With RPBE ΔSCF on r²SCAN+rVV10 geometries, we obtain for a C atom (in C5H7O2; bonded to H and 2 C, and to Rh of the surface) of the adsorbed product of the step Cu(acac)2 → Cu(acac)* + acac* on pristine Rh(111) (surface concentration Γ = 1.01 nm⁻²) (remark: not checked against measurements; the product may have lower forms) a core-level C 1s binding-energy shift (relative to C bonded to 4 H in gaseous CH4, after adding the adsorbate-free surface's work function) of -2.00 eV.

Calculations on a C atom (bonded to 3 H and O) of intact adsorbed Hf(MeCp)2Me(OMe) on Ru(0001), with a quarter layer of O in hcp hollows (2×2) (coverage 0.57 per nm²) with PBEsol ΔSCF on r²SCAN+rVV10 geometries (remark: not checked against measurements; at best metastable, as a reacted form is lower) yield a core-level C 1s binding-energy shift (relative to C bonded to 3 H and O in gaseous Hf(MeCp)2Me(OMe), after adding the adsorbate-free surface's work function) of -0.95 eV.

With r²SCAN ΔSCF, we obtain for the P-C pair (P_S–C_S) in 2H-MoS2 [No. 194] (2H polytype, at the measured lattice, charge -1, atom: C with 3 Mo at 2.01 Å and 1 P at 2.10 Å, part of the defect) (remark: such values missed their lab check) a core-level C 1s binding-energy shift (relative to C on S's site at charge -2) of 1.82 eV, an initial-state part of the C 1s shift (relative to C on S's site at charge -2) of 1.45 eV and a final-state (screening) part of the C 1s shift (relative to C on S's site at charge -2) of 0.37 eV.

With CCSD(T) with a fixed core hole on r²SCAN+rVV10 geometries, we obtain for a C atom (bonded to H and 2 C) of gaseous propene (isolated molecule) a core-level C 1s binding-energy shift (relative to C bonded to 4 H in gaseous CH4) of -0.11 eV.

With RPBE ΔSCF on r²SCAN+rVV10 geometries, we obtain for a C atom (bonded to H, N and 2 C; one of 2 alike) of intact adsorbed (di-sec-butylamino)silane on bare Cu(111) (coverage 1.14 per nm²) (remark: not checked against measurements; the hole is probably overscreened in this small cell) a core-level C 1s binding-energy shift (relative to C bonded to H, N and 2 C in gaseous SiH3(NsBu2), after adding the adsorbate-free surface's work function) of -0.80 eV.

Calculations on a C atom (bonded to 3 H and Si) of intact adsorbed SiMeCl3 on hydroxylated monoclinic HfO2(-111), with 2.3 terminal OH and 2.3 bridging OH per nm² (coverage 0.76 per nm²) with HSE06 ΔSCF on r²SCAN+rVV10 geometries (remark: not checked against measurements; at best metastable, as a reacted form is lower) yield a core-level C 1s binding-energy shift (relative to C bonded to 3 H and Si in gaseous SiMeCl3) of -1.35 eV.

Calculations on a C atom (in C2H5Ga; bonded to 3 H and C) of reacted GaEt3 (split into C2H5Ga (on Pt) and 2 × C2H5 (on Pt)) on pristine Pt(111) (surface concentration Γ = 0.94 nm⁻²) with RPBE ΔSCF on r²SCAN+rVV10 geometries (remark: not checked against measurements; other products may be lower; a charge-transfer final state, so the main line may lie higher) yield a core-level C 1s binding-energy shift (relative to C bonded to 3 H and C in gaseous GaEt3, after adding the adsorbate-free surface's work function) of -0.17 eV.

Calculations on a C atom (bonded to H, 2 C and Zr; one of 5 alike) of intact adsorbed ZrCp(NMe2)3 on bare, unpassivated (-111) surface of the monoclinic polymorph of ZrO2 (surface concentration Γ = 0.75 nm⁻²) with r²SCAN ΔSCF on r²SCAN+rVV10 geometries (remark: not checked against measurements) yield a core-level C 1s binding-energy shift (relative to C bonded to H, 2 C and Zr in gaseous ZrCp(NMe2)3) of 0.27 eV, an initial-state part of the C 1s shift (relative to C bonded to H, 2 C and Zr in gaseous ZrCp(NMe2)3) of 1.21 eV and a final-state (screening) part of the C 1s shift (relative to C bonded to H, 2 C and Zr in gaseous ZrCp(NMe2)3) of -0.94 eV.

With RPBE ΔSCF on r²SCAN+rVV10 geometries, we obtain for a C atom (in C4H12NSi; bonded to 3 H and Si) of reacted SiMe2(NMe2)2 (split into C4H12NSi (on Ta) and C2H6N (on Ta)) on bare θ-TaN(0001), ending in Ta (surface concentration Γ = 1.12 nm⁻²) (remark: not checked against measurements; the surface is metastable, as it has a lower form; other products may be lower; the hole is probably overscreened in this small cell) a core-level C 1s binding-energy shift (relative to C bonded to 3 H and Si in gaseous SiMe2(NMe2)2, after adding the adsorbate-free surface's work function) of -0.18 eV.

Calculations on a C atom (bonded to H and 2 C; one of 5 alike) of intact adsorbed SiPh(OMe)3 on dehydrated a-SiO2 surface carrying free OH groups (1.4 per nm²) alongside strained, exposed Si atoms (surface concentration Γ = 0.69 nm⁻²) with HSE06 ΔSCF on r²SCAN+rVV10 geometries (remark: not checked against measurements; one small patch, and a learned potential made the glass; the surface is metastable, as it has a lower form; at best metastable, as a reacted form is lower) yield a core-level C 1s binding-energy shift (relative to C bonded to H and 2 C in gaseous SiPh(OMe)3, a mean over 5 such atoms) of 0.75 eV.

Calculations on a C atom (in a molecule with no bond to the surface; bonded to 3 H and Si; C-Si 1.86 Å; one of 3 alike) of intact adsorbed SiMe4 on bare a-InGaZnO4 (surface concentration Γ = 0.86 nm⁻²) with PBEsol ΔSCF on r²SCAN+rVV10 geometries (remark: not checked against measurements; one small patch, and a learned potential made the glass) yield a core-level C 1s binding-energy shift (relative to C bonded to 3 H and Si in gaseous SiMe4) of 0.32 eV.

With PBEsol ΔSCF on r²SCAN+rVV10 geometries, we obtain for a C atom (in C6H15O3Ti; bonded to 3 H and C; one of 4 alike) of the adsorbed product of the step O-Ti(OiPr)3* + H2O → O-Ti(OH)(OiPr)2* + iPrOH (earlier: Ti(OiPr)4 binds at O-H and loses OiPr as iPrOH) on hydroxylated (001) surface of anatase TiO2 with 4.7 terminal OH groups per nm² (surface concentration Γ = 0.78 nm⁻²) (remark: not checked against measurements; the real surface's full reconstruction is left out; the product may have lower forms) a core-level C 1s binding-energy shift (relative to C bonded to 3 H and C in gaseous Ti(OiPr)4) of -0.21 eV.

Calculations on a C atom (in C6H18HfN3; bonded to 3 H and N; one of 6 alike) of the adsorbed product of the step N-H* + Hf(NMe2)4 → N-Hf(NMe2)3* + HNMe2 on amorphous Si3N4 slab terminated by NH2 (4.3 nm⁻²) and NH (4.3 nm⁻²) (surface concentration Γ = 0.86 nm⁻²) with PBEsol ΔSCF on r²SCAN+rVV10 geometries (remark: not checked against measurements; one small patch, and a learned potential made the glass; the surface is metastable, as it has a lower form; the product may have lower forms) yield a core-level C 1s binding-energy shift (relative to C bonded to 3 H and N in gaseous Hf(NMe2)4, a mean over 8 such atoms) of -0.99 eV.

Calculations on a C atom (in C8H24N4Ta; bonded to 3 H and N; one of 8 alike) of the adsorbed product of the step O-H* + Ta(NMe2)5 → O-Ta(NMe2)4* + HNMe2 on hydroxylated hexagonal La2O3(0001) surface at a coverage of 10.0 OH nm⁻² (surface concentration Γ = 0.83 nm⁻²) with HSE06 ΔSCF on r²SCAN+rVV10 geometries (remark: not checked against measurements; one of several forms of this termination; the surface is metastable, as it has a lower form; the product may have lower forms; a little less sure, as it converged slowly) yield a core-level C 1s binding-energy shift (relative to C bonded to 3 H and N in gaseous Ta(NMe2)5) of -1.33 eV.

Calculations on a C atom (in C2H6ClSi; bonded to 3 H and Si; one of 2 alike) of reacted SiMe2Cl2 (split into C2H6ClSi (on Ir and O) and Cl (on Ir)) on Ir(111), with a quarter layer of O in fcc hollows (2×2) (coverage 0.98 per nm²) with r²SCAN ΔSCF on r²SCAN+rVV10 geometries (remark: not checked against measurements; other products may be lower) yield a core-level C 1s binding-energy shift (relative to C bonded to 3 H and Si in gaseous SiMe2Cl2, after adding the adsorbate-free surface's work function) of -1.23 eV, an initial-state part of the C 1s shift (relative to C bonded to 3 H and Si in gaseous SiMe2Cl2, after adding the adsorbate-free surface's work function) of 0.46 eV and a final-state (screening) part of the C 1s shift (relative to C bonded to 3 H and Si in gaseous SiMe2Cl2, after adding the adsorbate-free surface's work function) of -1.69 eV.

Calculations on a C atom (in C9H24HfN3; bonded to 3 H and N; one of 3 alike) of the adsorbed product of the step Hf(NEtMe)4 → Hf(NEtMe)3* + NEtMe* on adsorbate-free Si(100) with buckled Si-Si dimers in a p(2×2) arrangement (surface concentration Γ = 0.85 nm⁻²) with r²SCAN ΔSCF on r²SCAN+rVV10 geometries (remark: not checked against measurements; the product may have lower forms) yield a core-level C 1s binding-energy shift (relative to C bonded to 3 H and N in gaseous Hf(NEtMe)4, a mean over 4 such atoms) of 0.19 eV, an initial-state part of the C 1s shift (relative to C bonded to 3 H and N in gaseous Hf(NEtMe)4, a mean over 4 such atoms) of 1.71 eV and a final-state (screening) part of the C 1s shift (relative to C bonded to 3 H and N in gaseous Hf(NEtMe)4, a mean over 4 such atoms) of -1.52 eV.